Calculated properties

## tetragonal tungsten disilicide (WSi2) (I4/mmm, #139), migration of the rhenium interstitial
DFT (r2SCAN) results
magnetic moment of Re at the transition state: 0 Bohr magnetons
saddle-point relaxation volume: 31.9 Å3
d_min(Re-Si) at the TS: 2.15 Å
d_min(Re-W) at the TS: 2.40 Å